First-principles data

With HISS, we obtain for the C interstitial near the SiO2/4H-SiC(11-20) interface (2.2 Å into the amorphous SiO2 from interface 1, bonded to 1 O + 1 Si at charge +2, bonded to 1 O + 2 Si at charge -2, Fermi level at the VBM of 4H-SiC, against graphite) (remark: one site in one model; includes a wider rearrangement of the stack; not converged with the cell's size; not checked against measurements) a formation energy (charge -2) of 13.12 eV.
Calculations on Ni(CO)3 on Si-terminated NiSi2(111) with RPBE//rev-vdW-DF2 (remark: the same calculation in rev-vdW-DF2 missed its lab check) yield a formation energy (against Ni(s), CH4(g), H2O(g) and H2(g)) of 5.95 eV.
With RPBE//rev-vdW-DF2, we obtain for MoO(NH2) adsorbed on the Mo/N-terminated (001) surface of β-Mo2N (remark: the same calculation in rev-vdW-DF2 missed its lab check) a formation energy (against Mo(s), NH3(g), H2O(g) and H2(g)) of -0.96 eV.
Calculations on Cl-doped amorphous Ga-Zn-O (one Cl_O, Ga:Zn = 1:5) (replacing O that was bonded to Zn at 1.90, 1.95, 1.99 and 2.06 Å, Fermi energy at the conduction band edge, with respect to ½Cl2 and ½O2) with HISS (remark: a learned potential made the glass; not checked against measurements; one site in one model; includes a lasting rearrangement of the glass) yield a formation energy (charge -1) of 2.74 eV.